G0W0@r2SCAN run on Ga4SnSb2Se [I-42m] finished: G0W0 Fermi surface complexity factor for electrons = 0.9, minimum eigenvalue of the G0W0 electron effective mass tensor = 0.04 m_0, largest principal electron effective mass (G₀W₀) = 0.05 m_0, assured n-type complexity factor calculated with G0W0 = 0.9, assured m*_DOS,e (G₀W₀) = 0.04 m_0
G0W0@r2SCAN run on BaCaZr2O6 [Imm2, no. 44] finished: G0W0 Fermi surface complexity factor for electrons = 1.3, minimum eigenvalue of the G0W0 electron effective mass tensor = 0.62 m_0, largest principal electron effective mass (G₀W₀) = 2.17 m_0, assured n-type complexity factor calculated with G0W0 = 1.3, assured m*_DOS,e (G₀W₀) = 1.01 m_0
G0W0@r2SCAN run on GeSi3 [P-4m2, no. 115] finished: G0W0 Fermi surface complexity factor for electrons = 1, minimum eigenvalue of the G0W0 electron effective mass tensor = 0.24 m_0, largest principal electron effective mass (G₀W₀) = 0.55 m_0, assured n-type complexity factor calculated with G0W0 = 1, assured m*_DOS,e (G₀W₀) = 0.37 m_0
G0W0@r2SCAN run on orthorhombic La2TiO5 finished: G0W0 Fermi surface complexity factor for electrons = 1.6, largest principal electron effective mass (G₀W₀) = 26.96 m_0, assured n-type complexity factor calculated with G0W0 = 1.6, assured m*_DOS,e (G₀W₀) = 4.88 m_0